DFT results

A surface Ta atom (bonded to 5 N, and to Cl of the adsorbate; 0.6 Å below the adsorbate-free surface's top heavy atom; one of 3 alike) beside reacted SiHCl3 (split into Cl2HSi (on Ta) and Cl (on Ta)) on clean, distorted cubic TaN(100) surface (0.65 nm⁻² coverage) was studied in RPBE ΔSCF on r2SCAN+rVV10 geometries (remark: its lab check passed, but had no case like this; the thin slab distorts; the surface is metastable, as it has a lower form; the slab is probably too thin, so it may be 0.4 eV off; other products may be lower), where its Ta 4f7/2 CLS relative to the substrate component equals -0.04 eV.